First-principles data

compound	space group	system	theory	remark	ΔE_sub [eV]
Ga2SeTe2	Cm	Sb(Te) defect, 1 in 14	optB88-vdW	doubtful: it includes the strain energy of another functional's geometry	0.99
SrSnSeTe	Pmm2	La substituting for Sr, 1 in 8	r2SCAN	-	0.37
Hf3AlN	Cmcm	Pb substituting for Al, 1 in 6	AM05	doubtful: it includes the strain energy of another functional's geometry	0.83
Cu2GeSSe2	Cm	N(S) defect, 1 in 6	r2SCAN+D3(BJ)	-	1.38
PtY3Mg3Si2	P31m	Zn(Si) defect, 1 in 12	PET-OMAD-S (machine-learned potential)	-	1.36
Hf2BiNaO6	R3	P(O) defect (2-fold site), 1 in 18	r2SCAN+rVV10	doubtful: it includes the strain energy of another functional's geometry	6.43
GaPd4La2As3	C222	Ag(Pd) defect (site 3 of 3), 1 in 12	PET-OMAD-S (machine-learned potential)	-	1.27
Hf3NbS8	P-3m1	As substituting for S (site 3 of 4), 1 in 24	rVV10	-	2.97
Al4PtCo3	P4/mmm	Ge(Al) defect, 1 in 16	HSE06	-	1.44
TaHf2S4Se2	P-3m1	Cl(S) defect (site 2 of 2), 1 in 16	LDA	doubtful: it includes the strain energy of another functional's geometry	-0.39
InZnAg5	P4/mmm	Sn(In) defect, 1 in 4	BEEF-vdW	doubtful: it includes the strain energy of another functional's geometry	0.10
Mg3Sr4	Cmmm	Zn(Mg) defect, 1 in 12	HSE06	-	0.18